First-principles data

Mg7Pt4Y3 (space group C2/m, monoclinic) / r2SCAN / average Y Bader charge: 1.67 e / average Mg Bader charge: 1.32 e / average Pt Bader charge: -3.55 e
HfGe2 (space group P6222) / r2SCAN / average Hf Bader charge: 1.43 e / average Ge Bader charge: -0.71 e
B2 AgMg (space group Pm-3m, cubic) / r2SCAN / average Mg Bader charge: 1.55 e / average Ag Bader charge: -1.55 e
Ruddlesden-Popper Al2La2O7Sr (space group I4/mmm, tetragonal) / r2SCAN / average Sr Bader charge: 1.61 e / average La Bader charge: 2.10 e / average Al Bader charge: 2.59 e / average O Bader charge: -1.57 e
Mn2Sb2Yb (space group P-3m1, trigonal) / r²SCAN+rVV10 / average Yb Bader charge: 1.42 e / average Mn Bader charge: 0.71 e / average Sb Bader charge: -1.42 e
K6MgNa14Tl18 (space group Pm-3, cubic) / r2SCAN / average K Bader charge: 0.71 e / average Na Bader charge: 0.76 e / average Mg Bader charge: 1.51 e / average Tl Bader charge: -0.91 e
CdFe2O6Pa (space group P1, triclinic) / r²SCAN+U / average Cd Bader charge: 1.35 e / average Fe Bader charge: 1.68 e / average Pa Bader charge: 2.93 e / average O Bader charge: -1.27 e
AsHfRh (space group Pnma, orthorhombic) / r2SCAN / average Hf Bader charge: 1.69 e / average Rh Bader charge: -0.73 e / average As Bader charge: -0.96 e